{"compound": "gas-phase dissociation Mo(NtBu)2F2⁺ → Mo(NtBu)F2 + NtBu⁺ (rearranged)", "method": "ωB97M-V//ωB97X-D3(BJ)", "remark": "not checked against measurements; the double hybrid and the other functionals disagree", "dissociation energy (T = 0 K) [eV]": 2.11}
{"compound": "gas-phase dissociation Mo(iPr)F5⁺ (in loosely held pieces) → MoF5⁺ + iPr", "method": "ωB97M-V//ωB97X-D3(BJ)", "remark": "not checked against measurements; DFT may falsely share the charge between the ion's pieces", "dissociation energy (T = 0 K) [eV]": 3.50}
{"compound": "gas-phase dissociation GaH2(NHMe)⁺ → GaH2 + NHMe⁺ (rearranged)", "method": "ωB97M-V//ωB97X-D3(BJ)", "remark": "not checked against measurements", "dissociation energy (T = 0 K) [eV]": 1.22}
{"compound": "PF3⁻ loss from Pd(PF3)3⁻ to form Pd(PF3)2 in the gas phase", "method": "ωB97M-V//ωB97X-D3(BJ)", "remark": "not checked against measurements", "dissociation energy (T = 0 K) [eV]": 2.62}
{"compound": "the gas-phase dissociation SiCl2(OH)⁺ → SiCl2⁺ + OH", "method": "ωB97M-V//ωB97X-D3(BJ)", "remark": "not checked against measurements", "dissociation energy (T = 0 K) [eV]": 5.62}
{"compound": "gas-phase release of a singly charged bromine cation from SnCl2Br⁺ to form SnCl2", "method": "ωB97M-V//ωB97X-D3(BJ)", "remark": "not checked against measurements", "dissociation energy (T = 0 K) [eV]": 4.45}
{"compound": "gas-phase dissociation ScH(NHMe)2⁻ → Sc(NHMe)2 + H⁻", "method": "ωB97M-V//ωB97X-D3(BJ)", "remark": "not checked against measurements", "dissociation energy (T = 0 K) [eV]": 2.63}
{"compound": "the gas-phase dissociation NiH2⁻ → NiH⁻ + H", "method": "ωB97M-V//ωB97X-D3(BJ)", "remark": "not checked against measurements; a ground state's spin is unsure", "dissociation energy (T = 0 K) [eV]": 3.42}
{"compound": "gas-phase dissociation Si(allyl)F3⁺ → Si(allyl)F2 + F⁺", "method": "ωB97M-V//ωB97X-D3(BJ)", "remark": "not checked against measurements", "dissociation energy (T = 0 K) [eV]": 14.69}
{"compound": "the gas-phase dissociation HfCl3(dmp)⁺ → HfCl2(dmp) + Cl⁺", "system": "dmp: 3-dimethylaminopropyl", "method": "ωB97M-V//ωB97X-D3(BJ)", "remark": "not checked against measurements", "dissociation energy (T = 0 K) [eV]": 10.36}
{"compound": "the gas-phase dissociation EtCp⁻ → C7H8 (SMILES CCC1=CC=C[C]1) + H⁻", "system": "parent molecule: ethylcyclopentadienyl radical", "method": "ωB97M-V//ωB97X-D3(BJ)", "remark": "not checked against measurements", "dissociation energy (T = 0 K) [eV]": 5.81}
{"compound": "gas-phase dissociation SiMe3(dmae)⁺ → SiMe2(dmae)⁺ + CH3", "system": "dmae: 2-dimethylaminoethoxo", "method": "ωB97M-V//ωB97X-D3(BJ)", "remark": "not checked against measurements", "dissociation energy (T = 0 K) [eV]": 0.35}
{"compound": "gas-phase release of a singly charged chlorine cation from CHCl2Br⁺ to form CHClBr", "method": "ωB97M-V//ωB97X-D3(BJ)", "remark": "not checked against measurements", "dissociation energy (T = 0 K) [eV]": 5.65}
{"compound": "the gas-phase dissociation acac⁺ (rearranged) → CH3CCHC(O)CH3 + O⁺", "system": "parent molecule: the neutral radical of the acetylacetonato ligand", "method": "ωB97M-V//ωB97X-D3(BJ)", "remark": "not checked against measurements; unsure, as CCSD(T) disagrees", "dissociation energy (T = 0 K) [eV]": 11.02}
{"compound": "gas-phase dissociation SiPhF3⁺ → SiPhF2⁺ + F", "method": "ωB97M-V//ωB97X-D3(BJ)", "remark": "not checked against measurements", "dissociation energy (T = 0 K) [eV]": 4.55}
{"compound": "NH2⁻ loss from V(NH2)3⁻ to form V(NH2)2 in the gas phase", "method": "ωB97M-V//ωB97X-D3(BJ)", "remark": "not checked against measurements", "dissociation energy (T = 0 K) [eV]": 3.24}
{"compound": "gas-phase dissociation TaEtCl4⁺ → TaCl4⁺ + C2H5", "method": "ωB97M-V//ωB97X-D3(BJ)", "remark": "not checked against measurements", "dissociation energy (T = 0 K) [eV]": 0.69}
{"compound": "removal of a neutral AsH3 fragment from LaCl3(AsH3)⁺ in vacuum to leave LaCl3⁺", "method": "ωB97M-V//ωB97X-D3(BJ)", "remark": "not checked against measurements", "dissociation energy (T = 0 K) [eV]": 1.47}
{"compound": "gas-phase dissociation c-Si5H10⁺ → H9Si5 (SMILES [SiH]1[SiH2][SiH2][SiH2][SiH2]1) + H⁺", "system": "parent molecule: cyclopentasilane", "method": "ωB97M-V//ωB97X-D3(BJ)", "remark": "not checked against measurements", "dissociation energy (T = 0 K) [eV]": 8.37}
{"compound": "the gas-phase dissociation GeH2Cl2⁻ → GeH2Cl⁻ + Cl", "method": "ωB97M-V//ωB97X-D3(BJ)", "remark": "not checked against measurements", "dissociation energy (T = 0 K) [eV]": 2.72}
{"compound": "gas-phase dissociation Si(OMe)3(O2CH)⁺ → Si(OMe)3⁺ + O2CH", "method": "ωB97M-V//ωB97X-D3(BJ)", "remark": "not checked against measurements", "dissociation energy (T = 0 K) [eV]": 1.92}
{"compound": "gas-phase bond cleavage in RuHF2⁻ yielding RuF2 + H⁻", "method": "ωB97M-V//ωB97X-D3(BJ)", "remark": "not checked against measurements", "dissociation energy (T = 0 K) [eV]": 3.57}
{"compound": "the gas-phase dissociation InMe(SMe)⁻ → InMe⁻ + SMe", "method": "ωB97M-V//ωB97X-D3(BJ)", "remark": "not checked against measurements", "dissociation energy (T = 0 K) [eV]": 3.30}
{"compound": "gas-phase dissociation ZnCl(NMe2)⁻ → Zn(NMe2) + Cl⁻", "method": "ωB97M-V//ωB97X-D3(BJ)", "remark": "not checked against measurements", "dissociation energy (T = 0 K) [eV]": 1.61}